First-principles data

| crystal | space group | theory | enthalpy of formation [eV/atom] | experimental value |
|---|---|---|---|---|
| Ca3SiO4Cl2 | P21/c | r2SCAN | -3.2 | - |
| In3Pt2Ba | C2/m | r2SCAN | -0.7 | - |
| NaSCN·2H2O | C2/c | r²SCAN+rVV10 | -0.8 | - |
| NbCoRbS3 | P2_1/m | r2SCAN | -1.1 | - |
| PdNi2Te6 | P-31m | r²SCAN+rVV10 | -0.3 | - |
| manganese | Cmcm | r2SCAN | 0.0 | Mn (β, P4332): formation enthalpy 2 kJ/mol (298 K) |
| MnVYSi2 | I-4m2 | r2SCAN | -0.7 | - |
| Pd2BiTe2 | P6_3/mmc | r²SCAN+rVV10 | -0.3 | - |
| Ga3Sr2 | Cmcm | r2SCAN | -0.6 | - |
| AlZn3La4 | R-3m | r2SCAN | -0.3 | - |
| SrPd4In2Ga | R-3m | r2SCAN | -0.6 | - |
| Y2Ni3B6 | Cmmm | r2SCAN | -0.6 | - |
| RbTlThCl6 | P-31c | r²SCAN+rVV10 | -2.2 | - |
| Ho(CO3)(OH) | P2_12_12_1 | r2SCAN | -2.4 | - |
| ReNa2O3 | P6_3/mcm | r2SCAN | -1.8 | - |
| Ni17LaCa | R3m | r2SCAN | -0.1 | - |